| compound | space group | system | functional | remark | result |
|---|---|---|---|---|---|
| Cu5Mg | - | (110)-oriented film, around 10 Å thick, {311} surface in the parent cubic setting | SOGGA | - | N(E) within ~0.2 eV of EF 0.349 states/eV per atom |
| nickel aluminum oxide spinel | - | Mg dopant on a Ni site (Mg_Ni), 1 out of 4 | r²SCAN-L | - | N(E) within ~0.4 eV of EF 0.173 states/eV per atom; degree of spin polarisation around EF -100 %; total spin magnetic moment of the cell 6 μ_B; largest single-site spin moment (m_max) 1.662 μ_B |
| CaGe2In2 | P-3m1, #164 | (11-20) surface, 4.4 Å thick | r²SCAN+D3(BJ)-ATM | doubtful: it includes the strain energy of another functional's geometry | surface energy per unit area 0.8 J/m² |
| FrTl2F7 | Cmmm | neutral H interstitial, 30-atom cell, from the pure elements | DFT (PBEsol) | - | ΔEf 2.3 eV |
| Sn3GeSSe7 | P3m1 | Br substituting for Se (site 6 of 7), 1 in 21 | PBEsol+D3(BJ) | doubtful: it includes the strain energy of another functional's geometry | energy of substitution -0.7 eV |
| AlO6TaZr | P42nm, #102 | (100) surface, 9.3 Å thick | r²SCAN+D3(BJ)-ATM | - | electron affinity 4.4 eV |
| RhW | - | (110)-oriented film, thickness ≈ 8 Å, indexed as {100} in the underlying cubic cell, Co substituted for the outermost Rh | DFT (PBEsol) | - | net spin moment 0.2 μB/atom |
| Al8Pt6Si | R-3, #148 | - | MS-B86bl | - | ΔHf -1.0 eV atom⁻¹ |
| Mo3Se2Te6Ti | P3m1, #156 | neutral Te vacancy (V_Te) (site 3 of 6), 36 atoms/cell | rVV10 | - | N(E) within ~0.4 eV of EF 0.436 states/eV per atom |
| Ba2BiLi2Sb | P-6m2, #187 | Se dopant on a Bi site (Se_Bi), 1 out of 4 | HSE06 hybrid DFT | - | energy of substitution -0.8 eV |
| Pb8SSe6Te | Cmmm, #65 | neutral Pb vacancy (V_Pb) (next to 1 S and 5 Se), 32 atoms/cell | HSE06 hybrid DFT | - | calculated max. energy gap near EF 0.966 eV; calculated energy of the lowest unoccupied state relative to the highest occupied state 0.000 eV |
| Ga2HfPt4Y | P-6m2, #187 | (11-20) surface, 6.4 Å thick | HISS | - | workfunction 4.3 eV |
| AuCs2H5 | I4mm, #107 | - | SevenNet-l3i5 (machine-learned potential) | - | Hill shear modulus 5.40 GPa; Young's modulus E in the Hill approximation 13.80 GPa; second-order elastic constant C11 17.25 GPa; second-order elastic constant C12 6.83 GPa; second-order elastic constant C13 7.15 GPa; second-order elastic constant C33 16.82 GPa |
| CsH5K4 | C2/m, #12 | (010) surface, 8.1 Å thick | HSE06 hybrid DFT | - | calculated bandgap 3.2 eV |
| AuKO2Rb4Te | P4/mmm, #123 | - | r2SCAN meta-GGA | - | bulk modulus 23 GPa |
| coloradoite (mercuric telluride) | - | Mn dopant on a Hg site (Mn_Hg), 1 out of 16 | MACE-MPA-0 (machine-learned potential) | - | energy of substitution 0.0 eV |
| C4HfMoTa2 | C2/m, #12 | (010) surface, 7.9 Å thick | r2SCAN meta-GGA | - | calculated bandgap 0.0 eV |
| GaIn5P3Sb3 | P3m1, #156 | Sn dopant on a Sb site (Sn_Sb) (site 1 of 3), 1 out of 9 | mBEEF | doubtful: the moment doesn't fit the electron count, so bands are partly filled on this k-mesh | total spin magnetic moment of the cell 0.525 μ_B; largest single-site spin moment (m_max) 0.072 μ_B |
| Mo2NbV5 | I4/mmm, #139 | neutral Nb vacancy (Vac_Nb), 32 atoms/cell | MVS | - | N(E) within ~0.4 eV of EF 1.266 states/eV per atom |
| AlAsGaN | P2221, #17 | (110) surface, 3.6 Å thick | HSEsol | - | calculated Eg^dir 3.305 eV |
| CsK2AsO4 | I-42m | (100) surface, 6.4 Å film | DFT (PBEsol) | - | surface energy per unit area 0.3 J/m² |
| SrMn2F6 | P-31m | neutral Li interstitial, 27-atom cell | PBEsol+DMFT | - | largest long-lived d-shell local moment in the paramagnetic state 4.926 μ_B; largest instantaneous d-electron local moment 4.933 μ_B |
| BaGaGePtSn | Aem2, #39 | - | TM | - | calculated bandgap 0.0 eV |
| Ca2Y3S6 | C2/m | Cl substituting for S (site 2 of 2), 1 in 18 | MACE-MPA-0 (machine-learned potential) | - | energy of substitution 0.8 eV |
| HfZrCS | P63mc | I substituting for S, 1 in 8 | r2SCAN meta-GGA | doubtful | N(E) within ~0.4 eV of EF 0.254 states/eV per atom |
| O12Sc6Ta | R-3, #148 | - | r²SCAN+rVV10 | - | ΔHf -3.6 eV atom⁻¹ |
| CGaTi3 | Cmmm, #65 | neutral Ga self-interstitial (Ga_i), 30-atom simulation cell, with respect to the elemental phases | DFT (PBEsol) | - | ΔEf 1.2 eV |
| AlCo2NiPt2 | - | (010)-oriented film, slab thickness of about 7 Å, surface indexed in the ordered cell | DFT-LDA | - | workfunction 5.1 eV |
| K4MgCdSn2 | P-6m2 | Sr substituting for K (next to 4 K, 3 Mg and 4 Sn), 1 in 16 | HSE06 hybrid DFT | - | calculated energy of the lowest unoccupied state relative to the highest occupied state 0.000 eV |
| NbO6ScSr2 | C2/m, #12 | neutral Sr vacancy (V_Sr), 30 atoms/cell | vdW-DF-C09 | doubtful: the moment doesn't fit the electron count, so bands are partly filled on this k-mesh | total spin magnetic moment of the cell 1.797 μ_B; largest single-site spin moment (m_max) 0.287 μ_B |
| Fr2NaAsBr6 | Fm-3m | Ti substituting for As, 1 in 4 | HSE06 hybrid DFT | doubtful: the cells may be in different spin or electronic states, so their differences needn't come from the stated change | calculated max. energy gap near EF 2.820 eV; calculated energy of the lowest unoccupied state relative to the highest occupied state 2.820 eV |
| Cd5MgTe6 | P-4m2, #115 | Sb dopant on a Te site (Sb_Te) (site 1 of 3), 1 out of 12 | DFT (PBEsol) | doubtful | total spin magnetic moment of the cell 0.334 μ_B; largest single-site spin moment (m_max) 0.095 μ_B |